First-principles data

TaW₂Mo in P4mm, V_Mo⁰ center, 32-atom cell, μ_i = μ_i(pure element)
functional: PET-OMAD-S (machine-learned potential)
formation energy: 3.39 eV

KTiS₂ in R3m, V_S⁰ center (site 2 of 2), 28-atom cell, μ_i = μ_i(pure element)
functional: HSE
remark: doubtful: it includes the strain energy of another functional's geometry
formation energy: 2.95 eV

Nb2Ru in I4/mmm, neutral Ru vacancy, 27-atom cell, Ru-rich
functional: GGA-PBEsol
formation energy: 2.40 eV

SrPtNiGa₂ in P4/nmm, V_Ni⁰ center, 30-atom cell, μ_i = μ_i(pure element)
functional: GGA-PBEsol
formation energy: 0.53 eV

YCuSi in P-6m2, neutral Cu-on-Y antisite, 36-atom cell, from the pure elements
functional: r2SCAN+SOC
remark: doubtful: it includes the strain energy of another functional's geometry
formation energy: 4.25 eV

AsP₃ in R3, Pᵢ⁰ center, P-rich environment, 36 atoms per supercell
functional: LDA
remark: doubtful: it includes the strain energy of another functional's geometry
formation energy: 1.49 eV

ordered Mg₀.₂₅Cd₀.₅Hg₀.₂₅S in Pm, Hᵢ⁰ center, 32-atom cell, μ_i = μ_i(pure element)
functional: r²SCAN
formation energy: 1.52 eV

ScTi₂PtN in I4/mcm, V_Pt⁰ center, 30-atom cell, μ_i = μ_i(pure element)
functional: PET-OMAD-S (machine-learned potential)
formation energy: 4.06 eV

RhPd₁₄Ag in Amm2, Rh_Pd⁰ center (site 3 of 7), 48-atom cell, μ_i = μ_i(pure element)
functional: GGA-PBEsol
formation energy: 0.25 eV

Bi2Sb2S3Te3, neutral Bi-on-Te antisite (next to 2 Bi and 1 Sb) in a sheet, 20-atom cell, from the pure elements
functional: optB88-vdW
remark: doubtful: it includes the strain energy of another functional's geometry
formation energy: 1.12 eV

YRh₂PdGa₄ in R-3m, Ga_Pd⁰ center, 32-atom cell, μ_i = μ_i(pure element)
functional: PET-MAD-S 1.6 (machine-learned potential)
formation energy: 1.76 eV

InGa2AlSb4 in P-42m, neutral Al interstitial, 32-atom cell, from the pure elements
functional: LDA
remark: doubtful: it includes the strain energy of another functional's geometry
formation energy: 1.68 eV

ordered Cd₀.₈Zn₀.₂S₀.₆Se₀.₄ in Cm, Hᵢ⁰ center, 30-atom cell, μ_i = μ_i(pure element)
functional: r2SCAN+SOC
remark: doubtful: it includes the strain energy of another functional's geometry
formation energy: 2.14 eV

K₂NaMnCl₆ in I4/m, Kᵢ⁰ center, 30-atom cell, μ_i = μ_i(pure element)
functional: r²SCAN
formation energy: -2.08 eV

GeSi₂ in Pm, V_Si⁰ center (site 1 of 8), Si-rich environment, 24 atoms per supercell
functional: PET-OMat-S (machine-learned potential)
formation energy: 3.34 eV

TiTaCr₄ in F-43m, Ti_Cr⁰ center, 24-atom cell, μ_i = μ_i(pure element)
functional: optPBE-vdW
remark: doubtful: it includes the strain energy of another functional's geometry
formation energy: 0.41 eV

ScIn₂N₃ in P3m1, Sc_In⁰ center (site 1 of 2), 24-atom cell, μ_i = μ_i(pure element)
functional: TM
remark: doubtful: it includes the strain energy of another functional's geometry
formation energy: -3.29 eV

Ti5Sn3O in P63/mcm, neutral Sn-on-Ti antisite (8-fold site), 36-atom cell, from the pure elements
functional: SevenNet-0 (machine-learned potential)
formation energy: 2.31 eV

ordered AlTa₀.₅Nb₀.₅O₄ in Cm, Heᵢ⁰ center, 36-atom cell, μ_i = μ_i(pure element)
functional: r2SCAN+rVV10
remark: doubtful: it includes the strain energy of another functional's geometry
formation energy: 0.12 eV

LaRuSn in C2/m, V_Ru⁰ center, 36-atom cell, μ_i = μ_i(pure element)
functional: rev-vdW-DF2
remark: doubtful: it includes the strain energy of another functional's geometry
formation energy: -0.21 eV

W₃VS₇Se in Pm, v_S⁰ center (site 2 of 7), 24-atom cell, μ_i = μ_i(pure element)
functional: rVV10
formation energy: 3.24 eV

ZrSi₂C₃ in Pmm2, Hᵢ⁰ center, 24-atom cell, μ_i = μ_i(pure element)
functional: LDA
remark: doubtful: it includes the strain energy of another functional's geometry
formation energy: 0.04 eV

Ga₂Al₂B₃P₇ in Cm, V_B⁰ center (site 1 of 3), 42-atom cell, μ_i = μ_i(pure element)
functional: PET-OMat-S (machine-learned potential)
formation energy: 2.46 eV

Mg₈LaZn₄ in I4/mmm, V_Mg⁰ center (12-fold site), 52-atom cell, μ_i = μ_i(pure element)
functional: GGA-PBEsol
remark: doubtful
formation energy: 1.28 eV

MnTe2S6 in C2/m, neutral Te vacancy, 27-atom cell, from the pure elements
functional: rVV10
formation energy: 2.02 eV

TiNb₂WAl₁₂ in Cmm2, Hᵢ⁰ center, 48-atom cell, μ_i = μ_i(pure element)
functional: LDA
remark: doubtful: it includes the strain energy of another functional's geometry
formation energy: 0.21 eV

TaNb₅As₂P₄ in P1, As_Nb⁰ center (site 3 of 5), 48-atom cell, μ_i = μ_i(pure element)
functional: MS0
remark: doubtful: it includes the strain energy of another functional's geometry
formation energy: 4.01 eV

Au₂Ga₂Sb in P6₃/mmc, Sb_Au⁰ center, 30-atom cell, μ_i = μ_i(pure element)
functional: r²SCAN
formation energy: 0.89 eV

TaWMo₂Se₈ in Cm, Mo_Se⁰ center (site 8 of 8), 24-atom cell, μ_i = μ_i(pure element)
functional: HSE
remark: doubtful: it includes the strain energy of another functional's geometry
formation energy: 3.87 eV

BaPtAl₂ in R3m, V_Al⁰ center (site 2 of 2), 32-atom cell, μ_i = μ_i(pure element)
functional: r²SCAN
remark: doubtful
formation energy: 1.14 eV

Zn2Ga2Al3 in P-1, neutral Ga vacancy, 28-atom cell, from the pure elements
functional: WC
remark: doubtful: it includes the strain energy of another functional's geometry
formation energy: 0.33 eV

Y₈Sn₅Bi in I-4, V_Y⁰ center (site 1 of 2), 28-atom cell, μ_i = μ_i(pure element)
functional: GGA-PBEsol
formation energy: 2.32 eV